First-principles data

crystal & symmetry & functional & remark & result \\
\hline
Al$_4$NiAg$_3$ & #146 & PET-OMat-S (machine-learned potential) & - & elastic constant C44 13.81 GPa; Poisson's ratio (Hill average) 0.445; longitudinal speed of sound in a polycrystal 4.254 km/s; transverse speed of sound in a polycrystal 1.337 km/s; elastic Debye temperature 181.1 K \\
Sn$_2$CO$_2$ & #119 & MACE-MPA-0+D3(BJ) (machine-learned potential) & doubtful: the cell is unstable against strain in DFT & elastic constant C44 10.27 GPa; Poisson's ratio (Hill average) 0.370 \\